Simulation summary

octafluorocyclobutane adsorbed on bare α-quartz SiO2(0001), closed by siloxane bridges, coverage 0.70 per nm², intact | r²SCAN+rVV10 | shortest nonbonded distance from F of the adsorbed species to Si of the substrate surface 3.13 Å
SF6 on Si(110) terminated by one H atom per surface Si atom, coverage 0.80 per nm², intact | r²SCAN+rVV10 | shortest nonbonded distance from F of the adsorbed species to Si of the substrate surface 3.48 Å | largest adsorption-induced change in S-F bond length 0.002 Å